Calculated properties

Within r2SCAN, NiAl (CsCl prototype), Σ3 (111)[11̄0] symmetric tilt grain boundary, Zr on Al site (Al substitutional site, 1.8 Å off the boundary plane, 1 solute/0.57 nm²) (remark: not checked against measurements) is found to have an energy of the segregated solute minus that of the solute on a substitutional site in bulk NiAl of -0.92 eV.